r2SCAN with HSE06 band edges run on α-Mg2V2O7, Vac_V, Wyckoff position 4e at (0.36, 0.74, 0.03) (remark: further charges may be stable) finished: unpaired electrons (charge +3) = 2
MS2 run on Heusler Ru2HfSn (Fm-3m) finished: volume = 16 Å³ per atom
r2SCAN + SOC run on LaYCo2Si2 (P4mm) finished: orbital moments (spins along c, Co) = 0.040 μB, orbital moments (spins along [1 −1 0], Co) = 0.038 μB
DFT-r2SCAN run on Sr7Au3 (No. 186), 197Au Mössbauer spectroscopy finished: quadrupole splitting (Au) = 1.37 mm/s, field gradient Vzz (Au) = 11.7 ×10²¹ V/m², field gradient's asymmetry (Au) = 0.81